DFT results

Zr2Al3 [P4/m] by DFT-r2SCAN → absorption cross section per particle volume (C_abs/V) for a small sphere immersed in water, 400 to 700 nm 14 μm²/μm³, absorption cross section per particle volume (C_abs/V) for a small sphere immersed in water, 700 to 1350 nm 5.2 μm²/μm³
HfZr6Bi2 [P-62m] by DFT-r2SCAN → absorption cross section per particle volume (C_abs/V) for a small sphere immersed in water, 400 to 700 nm 15 μm²/μm³, absorption cross section per particle volume (C_abs/V) for a small sphere immersed in water, 700 to 1350 nm 4.0 μm²/μm³
Ba2CuGa3Al4 [P-4m2] by DFT-r2SCAN → absorption cross section per particle volume (C_abs/V) for a small sphere immersed in water, 400 to 700 nm 12 μm²/μm³, absorption cross section per particle volume (C_abs/V) for a small sphere immersed in water, 700 to 1350 nm 5.6 μm²/μm³
YCo4Al [P-6m2] by DFT-r2SCAN → absorption cross section per particle volume (C_abs/V) for a small sphere immersed in water, 400 to 700 nm 19 μm²/μm³, absorption cross section per particle volume (C_abs/V) for a small sphere immersed in water, 700 to 1350 nm 4.3 μm²/μm³